Computed values

SrMgPd2Si2 (P-3m1) was studied in HLE17, where its density of states N(E) averaged over approximately EF ± 0.4 eV equals 0.410 states/eV per atom.
PtAg₃ (Pm3̄m) was studied in DFT (r2SCAN), where its density of states N(E) averaged over approximately EF ± 0.4 eV equals 0.273 states/eV per atom.
Within DFT (PBEsol), Ag₂SnP₂ (P3̄m1) is found to have a density of states N(E) averaged over approximately EF ± 0.4 eV of 0.410 states/eV per atom.
Mn₂FePb₃ (Cmmm) was studied in DFT (r2SCAN), where its density of states N(E) averaged over approximately EF ± 0.4 eV equals 0.538 states/eV per atom, its spin polarization ratio near the Fermi energy equals -11.65 % and its largest single-site spin moment (m_max) equals 3.393 Bohr magnetons.
Within rSCAN, BaPdRuGe₂ (I4̄m2) is found to have a density of states N(E) averaged over approximately EF ± 0.4 eV of 0.340 states/eV per atom.
Hf₂CoNi (Amm2) was studied in DFT (LDA), where its density of states N(E) averaged over approximately EF ± 0.4 eV equals 0.755 states/eV per atom.
Within DFT (PBEsol), Nb3Ru (Cmcm) is found to have a density of states N(E) averaged over approximately EF ± 0.4 eV of 0.631 states/eV per atom.
Hf₂Ta₂WRu (Pmm2) (superlattice period 2 + 2) was studied in OFR2, where its density of states N(E) averaged over approximately EF ± 0.4 eV equals 0.933 states/eV per atom.
Within DFT (PBEsol), MoWBC₂ (Pmm2) (superlattice period 2 + 2) is found to have a density of states N(E) averaged over approximately EF ± 0.4 eV of 0.437 states/eV per atom.
lutetium monogermanide (Cmcm) was studied in HSEsol+SOC, where its density of states N(E) averaged over approximately EF ± 0.4 eV equals 0.347 states/eV per atom.
Within hybrid DFT (HSE06), BaAg₂ZnGe (Imm2) is found to have a density of states N(E) averaged over approximately EF ± 0.4 eV of 0.296 states/eV per atom.
Within DFT (PBEsol), Ir₄SiGe (P2₁/c) (superlattice period 2 + 2) is found to have a density of states N(E) averaged over approximately EF ± 0.4 eV of 0.516 states/eV per atom.